DFT results

According to r2SCAN+rVV10 shifted to the HSE06 gap, CsPu2Cl7 [Cmmm] has an onset of direct absorption at 1 per μm of 3.61 eV, a theoretical onset above band gap of 0.17 eV, an onset of direct absorption at 10 per μm of 5.59 eV, a direct absorption at 589 nm of 0.00 per μm and an efficiency of an ideal solar cell 0.5 μm thick by direct absorption of 0.6 %.
According to r2SCAN meta-GGA, Mg3Ni2Ir3B [P-62m] has an absorption of a small sphere in water (400 to 700 nm) of 16 μm²/μm³ and an absorption of a small sphere in water (700 to 1350 nm) of 6.4 μm²/μm³.
At the r2SCAN meta-GGA level, Dy2Rh3Si5 [Ibam] shows an absorption of a small sphere in water (400 to 700 nm) of 15 μm²/μm³ and an absorption of a small sphere in water (700 to 1350 nm) of 7.1 μm²/μm³.
According to r2SCAN meta-GGA, BaIrSi [Cmce, No. 64] has an absorption of a small sphere in water (400 to 700 nm) of 20 μm²/μm³ and an absorption of a small sphere in water (700 to 1350 nm) of 7.3 μm²/μm³.
At the r2SCAN meta-GGA level, BaKO4P [Pnma, No. 62] shows an electron mass (along b) of 0.46 m_e, an electron mass (along c) of 0.49 m_e and an electron mass (along a) of 0.56 m_e.
At the r2SCAN meta-GGA level, BaNb3O7N [Cm] shows an electrons per atom (filled shells, N 2p) of 4.2 and a band centre from the valence band top (filled shells, N 2p) of -1.49 eV.
At the r2SCAN meta-GGA level, InSr2Zn6 [P-3m1, No. 164] shows an energy of formation of -0.2 eV/atom.
According to r2SCAN meta-GGA, Ge3MoPt2 [Pmc2_1, No. 26] has a plasma frequency of 3.40 eV, a rms Fermi velocity of 5.77 ×10⁵ m/s, a resistivity times mean free path of 25.7 ×10⁻¹⁶ Ω m², a lowest plasma frequency of 2.46 eV, a highest plasma frequency of 3.96 eV and a resistivity times mean free path along best axis of 20.7 ×10⁻¹⁶ Ω m².
At the r2SCAN+rVV10 level, BaO10 [P4/mmm, No. 123] shows a mean Bader basin volume (Ba) of 25.3 Å³ and a mean Bader basin volume (O) of 14.7 Å³.
At the r2SCAN meta-GGA level, La2Rh4PtB4 [Fmmm] shows an electrons per atom (filled shells, La 5d) of 2.0, a band centre from the Fermi level (filled shells, La 5d) of -3.27 eV, an electrons per atom (filled shells, La 4f) of 0.2, a band centre from the Fermi level (filled shells, La 4f) of -2.51 eV, an electrons per atom (filled shells, Rh 4d) of 8.1 and a band centre from the Fermi level (filled shells, Rh 4d) of -3.78 eV.
According to r2SCAN meta-GGA, suanite (B2Mg2O5) has an elastic constant (C11) of 245 GPa, an elastic constant (C12) of 71.7 GPa, an elastic constant (C13) of 105 GPa, an elastic constant (C22) of 179 GPa, an elastic constant (C23) of 61.2 GPa and an elastic constant (C33) of 293 GPa.
According to r2SCAN shifted to the HSE06 gap, CaSiSr [Pnma, No. 62] has a refractive index at long wavelengths of 3.51, an electronic permittivity of 12.3, a refractive index at 589 nm of 4.30, a birefringence at long wavelengths of 0.014, a birefringence at 589 nm of 0.888 and an onset of direct absorption at 1 per μm of 0.89 eV.